zinc-blende carborundum, Cd on the C site (Cd_C), q = +1, spin state 2S = 3 by PBEsol (remark: its small supercell probably lowers the symmetry; from a small supercell, whose images affect the defect strongly) → on-site force constant of Cd (softest direction) 14.8 eV/Å², on-site force constant of Cd (intermediate direction) 15.0 eV/Å², on-site force constant of Cd (stiffest direction) 15.0 eV/Å²
OH/H-terminated Si₀.₅Ge₀.₅(100) (OH on Si and H on Ge in each dimer, alternating sides of the row), etch step (*Ge)(*GeH)(*Si)Si(OH) + HF(g) + H2O(g) → (*GeH)(*Si)SiF(OH) + *GeH + H2O(g) (HF breaking the Si-Ge back bond, with H2O as the proton's relay), initial coordination shell of Si: O at 1.66 Å, Si at 2.36 Å, two Ge at 2.39 and 2.47 Å, rupture of the 2.39 Å bond, supercell area 1.22 nm² by rev-vdW-DF2//r²SCAN+rVV10 (remark: not checked against measurements; one random arrangement of the alloy) → co-adsorption energy of both molecules before reaction (negative if bound) -1.21 eV, reaction energy (from the separated reactants to the separated products) -0.60 eV, reaction energy (from the separated reactants to the adsorbed products, before desorption) -1.04 eV, desorption energy of the gaseous product 0.43 eV
amorphous indium gallium oxide with In:Ga = 1:5 by r²SCAN (remark: a learned potential made the glass) → mean In-O bond length 2.179 Å, mean Ga-O bond length 1.903 Å, mean coordination number of In 5.55, mean coordination number of Ga 4.48, mean coordination number of O 3.11
Ta₂Si (ditantalum silicide) [I4/mcm, No. 140] by RPBE + defect scattering theory (remark: not checked against measurements; this defect holds the excess only above a site fraction of about 2e-05 at 400 °C; spin-orbit coupling would change it) → residual resistivity per at.% of excess Ta (dilute limit, with Ta on Si's site as the compensating defect) 60.5 μΩ cm
a free-standing (-111) film of 6 cation layers cut from monoclinic (P21/c) Hf0.5Zr0.5O2, Hf and Zr in alternate planes, bare, doped with 2 Gd for Hf and 1 O vacancy per 44 Å² cell, dopants in the second cation layer by LDA on r²SCAN+rVV10 geometries (remark: the same calculation in r2SCAN+rVV10 missed its lab check; includes a move of the O vacancy to the surface) → segregation energy from the film's middle (negative if favorable) -0.615 eV per Gd
the aqueous cleavage of the Ge-Si bond of Ge(OSiH3)2(SiH3)-SiH3 (a cluster model of SiGe under its native oxide) by F⁻, 3 further explicit waters, etchant at 1 mol/L, an alternative to the lowest path found, associative path by r²SCAN-D4/SMD//B3LYP-D4 (remark: this method missed its lab check; rough, as a constrained structure stands in for a saddle; ωB97M-V's barriers for Ge and SiGe are far above those from measured etch rates) → Gibbs energy barrier at 25 °C (largest rise from the reactants or any minimum reached first) 135.6 kJ/mol
Mo((CH3)3CNH)(NH3) adsorbed on Mo/N-terminated β-Mo2N(001) by rev-vdW-DF2 (remark: this method missed its lab check) → formation energy (against Mo(s), CH4(g), NH3(g) and H2(g)) 1.60 eV
dissociation of adsorbed CCN into C2* and N* on Al-terminated θ-CuAl₂(001) by optB88-vdW//rev-vdW-DF2 (remark: the same calculation in rev-vdW-DF2 missed its lab check) → activation barrier from the adsorbed reactant 1.76 eV